With rev-vdW-DF2, we obtain for trigonal TaSbF in P3m1 an average DOS within approximately ±0.2 eV of the Fermi level of 0.377 states/eV per atom and an avg. Fermi velocity v_F of 5.879 10⁵ m/s.

Calculations on monoclinic lead cadmium sulfide (PbCdS2) in Cm with GGA-PBE yield an average DOS within approximately ±0.2 eV of the Fermi level of 0.047 states/eV per atom.

Calculations on orthorhombic TiTaSiGe in Pmmm (-1% biaxial strain in the (001) plane) with GGA-PBE yield an average DOS within approximately ±0.2 eV of the Fermi level of 0.490 states/eV per atom, a strain energy E_s of 1.914 meV per atom and an average in-plane stress (tensile positive) of -1.846 GPa.

With r2SCAN+rVV10, we obtain for monoclinic niobium tungsten sulfide (NbWS4) in Cm an average DOS within approximately ±0.2 eV of the Fermi level of 0.411 states/eV per atom.

Calculations on orthorhombic tungsten titanium oxide (WTiO4) in Cmmm (-1.5% biaxial strain in the (100) plane) with GGA-PBE yield an average DOS within approximately ±0.2 eV of the Fermi level of 0.578 states/eV per atom, a strain energy E_s of 8.785 meV per atom and an average in-plane stress (tensile positive) of -8.851 GPa.

With GGA-PBEsol, we obtain for orthorhombic potassium bismuth niobium oxide (K2BiNbO6) in Pmm2 an average DOS within approximately ±0.2 eV of the Fermi level of 0.247 states/eV per atom.

Calculations on Pt2Mo-type MoNi2 in Immm with GGA-PBEsol yield an average DOS within approximately ±0.2 eV of the Fermi level of 0.706 states/eV per atom and an avg. Fermi velocity v_F of 3.875 10⁵ m/s.

Calculations on Co3Pt2Cu3 in P4mm (+5.4% shear strain between [001] and [110]) with LDA yield an average DOS within approximately ±0.2 eV of the Fermi level of 0.907 states/eV per atom, a spin polarization around the Fermi energy of -51.92 % and a largest atomic spin magnetic moment of 1.644 μB.

With TPSS, we obtain for tetragonal Cd2SSe in P4/mmm (started as Pmm2) (remark: doubtful) an average DOS within approximately ±0.2 eV of the Fermi level of 0.054 states/eV per atom.

Calculations on WPb2 in P6222 with LDA yield an average DOS within approximately ±0.2 eV of the Fermi level of 0.642 states/eV per atom.

With PBEsol+D3(BJ), we obtain for orthorhombic GeSiCSn in Pmm2 an average DOS within approximately ±0.2 eV of the Fermi level of 0.287 states/eV per atom and an avg. Fermi velocity v_F of 8.153 10⁵ m/s.

With r2SCAN+D3(BJ), we obtain for orthorhombic Cu6AlGa intermetallic in Pmm2 (at 10 GPa) an average DOS within approximately ±0.2 eV of the Fermi level of 0.281 states/eV per atom.

With LDA, we obtain for a freestanding sheet of iridium molybdenum oxide (IrMoO4) an average DOS within approximately ±0.2 eV of the Fermi level of 0.432 states/eV per atom.

Calculations on WSiC2 in P63mc (-3% biaxial strain in the (0001) plane) with GGA-PBE yield an average DOS within approximately ±0.2 eV of the Fermi level of 0.456 states/eV per atom, a strain energy E_s of 35.01 meV per atom and an average in-plane stress (tensile positive) of -16.23 GPa.

Calculations on orthorhombic InBNP in Pmm2 with LDA yield an average DOS within approximately ±0.2 eV of the Fermi level of 0.306 states/eV per atom.

Calculations on tetragonal chromium niobium oxide (CrNbO4) in I-4m2 with LDA yield an average DOS within approximately ±0.2 eV of the Fermi level of 0.127 states/eV per atom, a spin polarization around the Fermi energy of 68.54 % and a largest atomic spin magnetic moment of 2.686 μB.

Calculations on tetragonal calcium titanium oxide (CaTi3O6) in P4/mmm (on the lattice of BaTi3O6) with GGA-PBEsol yield an average DOS within approximately ±0.2 eV of the Fermi level of 0.446 states/eV per atom, a spin polarization around the Fermi energy of 74.15 % and a largest atomic spin magnetic moment of 1.488 μB.

With r²SCAN, we obtain for a sheet of TaMoSe4 (+3% uniaxial strain in its plane, at right angles to a shortest lattice vector) an average DOS within approximately ±0.2 eV of the Fermi level of 0.462 states/eV per atom, a strain energy E_s of 9.340 meV per atom and a uniaxial membrane stress (negative in compression) of 2.887 N/m.

Calculations on trigonal manganese platinum gold antimonide (Mn3PtAu2Sb3) in P3m1 (on the lattice of Mn3PtNi2Sb3) with GGA-PBEsol yield an average DOS within approximately ±0.2 eV of the Fermi level of 0.429 states/eV per atom, a spin polarization around the Fermi energy of -26.47 % and a largest atomic spin magnetic moment of 3.841 μB.

Calculations on B1 SiC with r²SCAN yield an average DOS within approximately ±0.2 eV of the Fermi level of 0.099 states/eV per atom and a structural energy difference relative to the P63mc form of 833.9 meV per atom.

With WC, we obtain for full-Heusler Ni2MnSb an average DOS within approximately ±0.2 eV of the Fermi level of 0.587 states/eV per atom, an avg. Fermi velocity v_F of 4.316 10⁵ m/s, a spin polarization around the Fermi energy of -10.76 % and a largest atomic spin magnetic moment of 3.597 μB.

With GGA-PBE, we obtain for rhombohedral GeSb2Te4 in R-3m (+1.5% biaxial strain in the (10-10) plane) (remark: doubtful) an average DOS within approximately ±0.2 eV of the Fermi level of 0.332 states/eV per atom.

Calculations on 1T-TiTe2 in P-3m1 with optB88-vdW yield an average DOS within approximately ±0.2 eV of the Fermi level of 0.464 states/eV per atom and an avg. Fermi velocity v_F of 4.511 10⁵ m/s.

Calculations on CdZrO2Se in P4/mmm with GGA-PBE yield an average DOS within approximately ±0.2 eV of the Fermi level of 0.224 states/eV per atom.